{"formula": "the reaction RuCp2* → Ru(Cp)* + (Cp)* on Ru(0001) precovered with 10.1 O per nm²", "case": "1.59 nm² cell", "xc": "rev-vdW-DF2", "remark": "DFT didn't follow the whole path", "length of the breaking Ru-C bond in the transition state [Å]": 3.06, "ν_imag of the transition state (magnitude, slab frozen) [1/cm]": 73, "net QTAIM charge on the adsorbate in the transition state [e]": 1.06, "zero-point energy correction to the forward activation energy [eV]": -0.09}